Calculated properties

| Formula | Space group | Case | Functional | ⟨m_h*⟩ (HSE06) [mₑ] |
|---|---|---|---|---|
| ZnInAl4As5Te | Pmn21 | - | HSE06 with spin-orbit coupling where it matters, averaged at 300 K, over all directions | 0.46 |
| AlCNSi | Pca2₁ | carriers: holes | HSE06 with spin-orbit coupling where it matters, averaged at 300 K | 0.97 |
| In₃PS₃ | Pmn2₁ | - | HSE06 with spin-orbit coupling where it matters, averaged at 300 K, over all directions | 1.35 |
| HMgP | Ama2 | - | HSE06 with spin-orbit coupling where it matters, averaged at 300 K, over all directions | 0.53 |